Calculated properties

Compound & System & Method & Remark & Result \\
\hline
C-type yttrium oxide & complex of Ge replacing Y and Al replacing Y, charge +1, on the Y site with 6 O at 2.28 Å and the Y site with 6 O at 2.25 to 2.33 Å & r²SCAN & such values missed their lab check, which had only other elements & initial-state Y 3d binding-energy shift from the perfect crystal (one atom 2.8 Å from the defect's centre) 0.40 eV; initial-state Y 3d binding-energy shift from the perfect crystal (one atom 3.0 Å from the defect's centre) 0.44 eV; initial-state Y 3d binding-energy shift from the perfect crystal (one atom 3.6 Å from the defect's centre) 0.46 eV; initial-state Y 3d binding-energy shift from the perfect crystal (one atom 4.3 Å from the defect's centre) 0.43 eV; initial-state Y 3d binding-energy shift from the perfect crystal (one atom 4.6 Å from the defect's centre, the lower in value of 2 sorts there) 0.22 eV; initial-state Y 3d binding-energy shift from the perfect crystal (one atom 4.6 Å from the defect's centre, the higher in value of 2 sorts there) 0.29 eV \\
AB-type thermal ALD process (A = W((CH$_3$)$_3$CN)2(N(CH$_3$)$_2$)2, B = SiH$_3$Cl) for WSi$_2$ on Si-terminated tetragonal WSi$_2$(112) & doses: 10 Pa for 2 s then 100 Pa for 10 s, with 5 s purges & a mean-field microkinetic model on r2SCAN+rVV10//rev-vdW-DF2 (worse than guessing on published processes) & this model missed its lab check; growth from the precursor alone may be false; the model has no sink for the precursor's carbon, so any that stays limits growth; saturation is unsure, as dense layers rebuild the surface; no growth of WSi2, with solid Si3N4 favoured; that may be false, as this functional puts deposition too far uphill; not yet steady & net Si growth per cycle (300 °C) 0.035 atoms/nm²; net W growth per cycle (300 °C) 0.017 atoms/nm² \\
single F-for-O substitution in an amorphous oxide with cation composition In:Ga:Zn = 3:1:2 & at an O site originally bonded to In at 2.08 Å, In at 2.16 Å, In at 2.20 Å, In at 2.28 Å & HISS & a learned potential made the glass; not checked against measurements; one site in one model; one of its charges may have a lower form & transition level below conduction band (+1/-1) -0.45 eV \\
amorphous Si$_3$N$_4$ with 4.3 × 10¹⁴ F/cm² and 4.3 × 10¹⁴ NH/cm² & etch step (*N)3SiF + FNO(g) → (*N)2SiF2 + *N(NO) (FNO breaking the Si-N back bond), at the Si that starts bonded to F at 1.58, N at 1.73, N at 1.77 and N at 1.80 Å, whose 1.77 Å bond breaks, 1.16 nm² cell & rev-vdW-DF2//r2SCAN+rVV10 & r2SCAN+rVV10 missed its lab check on barriers; a lower path may exist; its edge-sharing tetrahedra may be unusually reactive; one patch of a glass that a learned potential made; one site of one small amorphous model; the saddle may be that of another motion; the surface is metastable, as it has a lower form & activation barrier (from the adsorbed state) 0.54 eV; transition-state energy (relative to the separated reactants) 0.10 eV; reverse barrier 1.07 eV \\